DFT results

compound	symmetry	system	method	computed energy band gap [eV]
Y4AsSb2Se	P2/m	-	r2SCAN+SOC	0.00
Rb4TeSSe4	Cm	+0.8% biaxial strain in the (100) plane	hybrid DFT (HSE06)	1.78